We ran r²SCAN on SrCaPtZn (F-43m) and found that its density of states within about 0.2 eV of the Fermi level is 0.635 states/eV per atom, its mean Fermi velocity is 6.691 10⁵ m/s, its Drude plasma energy (mean over directions) is 5.880 eV and its resistivity times mean free path, ρλ (mean over directions) is 10.42 10⁻¹⁶ Ω m².

We ran DFT-LDA on monoclinic MgPb₂SnS₄ (C2/m, no. 12) and found that its formation energy is -0.77 eV per atom.

When trigonal TiWNbC₃ (P3m1, no. 156) is calculated with N12, the formation energy is -0.50 eV per atom.

When monoclinic BaCu₂Sn₂ (C2/m, no. 12) is calculated with HSEsol+SOC, the volume is 23.6 Å³ per atom.